Calculated properties

TiYSi2O7 (No. 5) by r2SCAN+U and HSE06 → static dielectric constant 10
Mg3SeS2 (No. 71) by r2SCAN → static dielectric constant 16
ordered ZnTe0.5Se0.5 (No. 160) by r2SCAN and r2SCAN+rVV10 → static dielectric constant 10
potassium sulfhydrate (KSH) (No. 11) by r2SCAN → static dielectric constant 6